MnPd5Sn in P4/mmm / r2SCAN / L* value: 81 / a*: -1 / yellowness (b*): 0.00 / C*ab: 1
Ca₂Ga₅Sn in Cmcm / r2SCAN / L* value: 82 / a*: 0.00 / yellowness (b*): -2 / C*ab: 2
PtZn₂ in Cmcm / r2SCAN / L* value: 82 / a*: 0.00 / yellowness (b*): 7 / C*ab: 7
Y2MgMnC in P4/mmm / r2SCAN / L* value: 71 / a*: -2 / yellowness (b*): -1 / C*ab: 2
Ta3Ga in Cmcm / r2SCAN / L* value: 79 / a*: 1 / yellowness (b*): 5 / C*ab: 5
Ta₅Mo₄ in P3̄m1 / r2SCAN / L* value: 79 / a*: 0.00 / yellowness (b*): 1 / C*ab: 1
La5Cu in P4/mmm / r2SCAN / L* value: 83 / a*: 0.00 / yellowness (b*): -3 / C*ab: 3
CuAlSe₂ in R3m / r2SCAN / L* value: 58 / a*: 2 / yellowness (b*): -1 / C*ab: 2
AgCuSe₂ in C2/m / r2SCAN / L* value: 77 / a*: 0.00 / yellowness (b*): 5 / C*ab: 5
La3Ir2 in R-3c / r2SCAN / L* value: 72 / a*: -3 / yellowness (b*): -4 / C*ab: 5
LaAu₄Zn₉ in I4/mcm / r2SCAN / L* value: 84 / a*: 1 / yellowness (b*): 7 / C*ab: 7
Mg₆Rh₅Cu in Immm / r2SCAN / L* value: 83 / a*: -2 / yellowness (b*): 6 / C*ab: 6